ωB97X-D3(BJ) predicts that the gas-phase ligand-exchange reaction CuI + Si$_{2}$H$_{6}$ → CuH + SiH$_{3}$SiH$_{2}$I has a Cu-H distance (new bond, first product) of 1.49 Å, a MBO(Cu–H) for the new bond in the first product of 1.02, a first product's Hirshfeld charge on copper of 0.20 e, a d(Si–I) of the new bond in the second product of 2.43 Å, a second-product Mayer bond order for the newly created Si–I bond of 1.12 and a q$_{Hirshfeld}$(Si) at the reaction site in the second product of 0.19 e.
ωB97X-D3(BJ) predicts that gaseous CuH⁺ (doublet, cation of: copper monohydride) has a d(Cu–H) of 1.507 Å.